DFT results

compound & case & functional & remark & E$_{seg}$,min (from a bulk Cu interstitial site, negative if bound) [eV] \\
\hline
C at the Σ7 twist grain boundary on the (111) plane of fcc Cu & one solute atom per 1.16 nm² & RPBE & the same calculation in r2SCAN missed its lab check & -0.46 \\